Simulation summary

F4H2O3Te2 (Fdd2) by r2SCAN+rVV10 → electron effective mass along a 1.2 m0, electron effective mass along c 4.1 m0, electron effective mass along the b axis 8.8 m0
tetragonal antiperovskite ClHLi2O by r2SCAN+rVV10 → in-plane (ab) electron effective mass 0.47 m0, electron effective mass along c 0.62 m0
CuNb2O6 (C2/m) by DFT-r2SCAN → electron effective mass along a 2.1 m0, electron effective mass along the b axis 3.9 m0
NaAgMgBr4 (Imma) by r2SCAN+rVV10 → electron effective mass along the b axis 0.27 m0, electron effective mass along c 0.30 m0, electron effective mass along a 0.33 m0
C12H30IN6NaO6 (R-3) by r2SCAN+rVV10 → in-plane (ab) electron effective mass 0.59 m0, electron effective mass along c 0.86 m0
B4EuO7 (Pmn21) by DFT-r2SCAN → electron effective mass along a 1.2 m0, electron effective mass along c 1.4 m0, electron effective mass along the b axis 2.6 m0
F4GeMn (C2/c) by r2SCAN+U → effective mass of electrons at an angle of 19° to the crystallographic a axis 0.82 m0, electron effective mass at 19° from c* 1.6 m0
InAl7N8 (Cm) by DFT-r2SCAN → m_e* (11° from a*) 0.29 m0, electron effective mass along the b axis 0.31 m0, electron effective mass in a direction tilted 11 degrees from the c axis 0.31 m0
AlGaHgSe4 (I-4) by r2SCAN+rVV10 → in-plane (ab) electron effective mass 0.16 m0, electron effective mass along c 0.27 m0
ScWN3 (P21/m) by DFT-r2SCAN → electron effective mass along the b axis 0.30 m0, electron effective mass in a direction tilted 11 degrees from the c axis 0.93 m0, m_e* (11° from a*) 0.94 m0
Ca2OP2Sr2 (I4/mmm) by DFT-r2SCAN → in-plane (ab) electron effective mass 0.23 m0, electron effective mass along c 1.0 m0
CaCoLaO4 (I4mm) by r2SCAN+U → in-plane (ab) electron effective mass 0.40 m0
Na2NpTe4Y (P2/m) by r2SCAN+rVV10 → effective mass of electrons at an angle of 4° to the crystallographic a axis 0.42 m0, electron effective mass along the b axis 0.53 m0, electron effective mass at 4° from c* 0.70 m0
rhombohedral AlLaO3 (R-3c) by DFT-r2SCAN → in-plane (ab) electron effective mass 0.78 m0, electron effective mass along c 0.76 m0
Ag2ZnSiO4 (I-4) by DFT-r2SCAN → in-plane (ab) electron effective mass 0.33 m0, electron effective mass along c 0.36 m0
KTl2NdI6 (R3) by r2SCAN+rVV10 → in-plane (ab) electron effective mass 4.2 m0, electron effective mass along c 2.0 m0